cubic ReMo2Mn (space group F-43m, no. 216) | MACE-MPA-0 (machine-learned potential) (remark: not the ground state) | enthalpy of formation 0.07 eV/atom
tetragonal Sc2TiAlN (space group P4/mmm, no. 123) | hybrid DFT (HSE06) (remark: doubtful: it includes the strain energy of another functional's geometry) | enthalpy of formation -1.07 eV/atom
KMgP (space group P4/nmm) | r2SCAN+rVV10 | enthalpy of formation -0.81 eV/atom
rhombohedral Ta2ZnGa3 (space group R-3m, no. 166) | DFT (r2SCAN) | enthalpy of formation -0.15 eV/atom
trigonal MgZn2S2Se (space group P3m1, no. 156) | DFT (PBEsol) | enthalpy of formation -0.95 eV/atom
rhombohedral YGaO3 (space group R-3c, no. 167) | MS0 | enthalpy of formation -2.87 eV/atom
PtNi3Al4 (space group Im-3m) | DFT (LDA) | enthalpy of formation -0.74 eV/atom
tetragonal TaNbW3 (space group I4mm, no. 107) | DFT (r2SCAN) | enthalpy of formation -0.08 eV/atom
tetragonal W2TiB2 (space group P4/mbm, no. 127) | hybrid DFT (HSE06) | enthalpy of formation -0.64 eV/atom
tetragonal Cd4ZnSeTe4 (space group I-4m2, no. 119) | PET-MAD-S 1.6 (machine-learned potential) | enthalpy of formation -0.61 eV/atom
tetragonal TiRuNiAl (space group P4mm, no. 99) | AM05 | enthalpy of formation -0.65 eV/atom
hexagonal ZrNi2Ag3 (space group P6/mmm, no. 191) | hybrid DFT (HSE06) | enthalpy of formation 0.27 eV/atom
rhombohedral MgHgZn3S5 (space group R3m, no. 160) | hybrid DFT (HSE06) | enthalpy of formation -0.93 eV/atom
monoclinic Ag3Au3H4F2 (space group Cm, no. 8) | DFT (r2SCAN) | enthalpy of formation -0.26 eV/atom
tetragonal V5RuGe2 (space group P-4m2, no. 115) | optB86b-vdW | enthalpy of formation -0.44 eV/atom
rhombohedral BaRh2Sn (space group R-3m, no. 166) | hybrid DFT (HSE06) | enthalpy of formation -0.60 eV/atom
YScO4 (space group Cm) | DFT (PBEsol) | enthalpy of formation -3.00 eV/atom
In3Al2As2Sb3 (space group R3m) | optB86b-vdW (remark: doubtful: it includes the strain energy of another functional's geometry) | enthalpy of formation -0.12 eV/atom
hexagonal IrPdGe (space group P-62m, no. 189) | DFT (r2SCAN) | enthalpy of formation -0.26 eV/atom
orthorhombic Ta3W6NbMo2 (space group Immm, no. 71) | MS-PBEl | enthalpy of formation -0.11 eV/atom
tetragonal TiCu2Al (space group P4mm, no. 99) | hybrid DFT (HSE06) (remark: doubtful: it includes the strain energy of another functional's geometry) | enthalpy of formation -0.18 eV/atom
hexagonal CsBrCl2 (cesium dichlorobromide) (space group P63/mmc, no. 194) | PET-MAD-S 1.6 (machine-learned potential) (remark: doubtful: it relaxed to a cell whose proportions differ from the given one's by over 8%) | enthalpy of formation -1.27 eV/atom
MgZrAuAg (space group F-43m) | r2SCAN+SOC | enthalpy of formation -0.43 eV/atom
trigonal Ni8LiCu3 (space group P-3m1, no. 164) | hybrid DFT (HSE06) | enthalpy of formation -0.03 eV/atom
monoclinic Cs2Ga2Bi2O (space group C2/m, no. 12) | hybrid DFT (HSE06) | enthalpy of formation -0.71 eV/atom
trigonal Hg4SnGe3S4 (space group P3m1, no. 156) | AM05 (remark: doubtful: it includes the strain energy of another functional's geometry) | enthalpy of formation -0.09 eV/atom
LaSc2AlN4 (space group Pmmm) | DFT (PBEsol) | enthalpy of formation -1.46 eV/atom
MgTaF6 (space group Fm-3m) | DFT (r2SCAN) | enthalpy of formation -3.40 eV/atom
CaGa2Si2 (space group P-3m1) | AM05 | enthalpy of formation -0.23 eV/atom
rhombohedral K3Na3SbAs2H3 (space group R3, no. 146) | SOGGA (remark: doubtful: it includes the strain energy of another functional's geometry) | enthalpy of formation -0.26 eV/atom
tetragonal CdPbSb2 (space group I-42d, no. 122) | MACE-MPA-0 (machine-learned potential) | enthalpy of formation 0.08 eV/atom
AuGaSe2 (space group I-42d) | SCAN | enthalpy of formation -0.34 eV/atom